First-principles data

1. lanthanum platinum antimonide (LaPtSb) (P3m1): DFT-HSE06 (remark: without LO-TO splitting) highest Γ-point phonon frequency 188 cm⁻¹
2. ordered Sc0.5In0.25Ga0.25N (R-3m): HSE12 computed band gap 3.27 eV
3. α-rhombohedral boron, under 7.5 GPa pressure: DFT-r2SCAN (remark: without LO-TO splitting) highest Γ-point phonon frequency 1235 cm⁻¹
4. palladium ruthenium fluoride (PdRuF6) (R-3), (0001) in-plane biaxial strain of +1%: DFT-HSE06 largest local spin magnetic moment μ_spin 1.720 μ_B
5. V-Cr-Ir-Mn compound VCrIr3Mn3 (P-6m2), +2% [11-20] uniaxial strain, lateral dimensions fixed: DFT-PBEsol (remark: doubtful) net magnetization 0.11 μB per atom
6. GaIn5P5As (P3m1), (11-20) in-plane biaxial strain of -2%: GFN1-xTB (tight binding) (remark: without LO-TO splitting) highest Γ-point phonon frequency 376 cm⁻¹
7. gallium aluminum phosphide (GaAl5P6) (C222): DFT-r2SCAN V/N 20.5 Å^3/atom
8. W-Mo compound WMo2 (P4/mmm): DFT-r2SCAN ρλ along the c-axis 7.097 10⁻¹⁶ Ω m²